Calculated properties

Q: What does HSE06 give for SrW2O6 in C2/m (-1.5% equibiaxial strain in (001)) (remark: without LO-TO splitting)?
A: The highest-frequency Γ mode without LO–TO splitting is 804 cm-1.

Q: What does PBEsol give for Ti3Pt3Ge2Pb in I-4m2 (remark: without LO-TO splitting)?
A: The highest-frequency Γ mode without LO–TO splitting is 284 cm-1.

Task: estimate the SevenNet-0 (machine-learned potential) result for Mg2Cd5Se2Te5 in R3m (remark: without LO-TO splitting).
Answer: highest-frequency Γ mode without LO–TO splitting 267 cm-1

Q: What does HSE06 give for LaGaSi2 in P-3m1 (lattice parameters set to LaAlSi2 values) (remark: without LO-TO splitting)?
A: The highest-frequency Γ mode without LO–TO splitting is 336 cm-1.

Task: estimate the SevenNet-l3i5 (machine-learned potential) result for Y3GaO6 in Cmc21 (remark: without LO-TO splitting).
Answer: highest-frequency Γ mode without LO–TO splitting 637 cm-1

Task: estimate the PET-MAD-S 1.6 (machine-learned potential) result for GaVO4 in I-4 (at 2 GPa) (remark: without LO-TO splitting).
Answer: highest-frequency Γ mode without LO–TO splitting 932 cm-1

Task: estimate the PET-OMat-S (machine-learned potential) result for LaMnFeGe2 in I-4m2 (lattice parameters set to LaMnFeSi2 values) (remark: without LO-TO splitting).
Answer: highest-frequency Γ mode without LO–TO splitting 308 cm-1

Q: What does PBEsol give for Ga2B3As3Sb2 in Imm2 (remark: without LO-TO splitting)?
A: The highest-frequency Γ mode without LO–TO splitting is 598 cm-1.